Simulation summary

tetragonal CdZnO₂ [P4/mmm] (uniaxially strained by +3.6% along [001], zero transverse strain) was studied in MACE-MPA-0 (machine-learned potential) (remark: without LO-TO splitting), where its highest optical phonon frequency at Γ equals 387 cm-1.

trigonal Cd₆S₄SeTe [P3m1] was studied in r2SCAN, where its lowest Γ-point phonon frequency excluding acoustic modes (imaginary reported as negative) equals 20.13 cm-1, its lattice thermal conductivity (κ_xx + κ_yy + κ_zz)/3 at 300 K equals 4.015 W m-1 K-1, its κ_ph(300 K) perpendicular to the c axis equals 4.552 W m-1 K-1 and its lattice thermal conductivity (κ_xx + κ_yy + κ_zz)/3 at 300 K with one isotope per element equals 4.101 W m-1 K-1.

Within r²SCAN+SOC, hexagonal Zn₄AuTi [P6/mmm] is found to have a mean atomic volume of 14.9 Å3/atom.

orthorhombic NiHf₂Si₂ [Immm] (lattice parameters set to Hf₂PdSi₂ values) was studied in HSE06, where its average DOS within approximately ±0.2 eV of the Fermi level equals 0.508 states/eV per atom.